{"formula": "La2FeCoSi2", "sg": "P-4m2", "xc": "GGA-PBEsol", "lattice parameter along the a axis [Å]": 3.985, "cell parameter along the c axis [Å]": 7.221, "calculated density [g/cm³]": 6.498, "avg. NN distance rNN [Å]": 2.538, "shortest bond length from Fe to its first coordination sphere [Å]": 2.298, "distance from iron to the furthest atom in its first coordination sphere [Å]": 2.298}
{"formula": "KLaTi2O6", "sg": "I-42m", "case": "+3% biaxial strain in the (001) plane", "xc": "GGA-PBEsol", "lattice parameter along the a axis [Å]": 5.627, "cell parameter along the c axis [Å]": 7.688, "calculated density [g/cm³]": 5.045, "avg. NN distance rNN [Å]": 2.091, "shortest bond length from La to its first coordination sphere [Å]": 2.528, "distance from lanthanum to the furthest atom in its first coordination sphere [Å]": 3.008}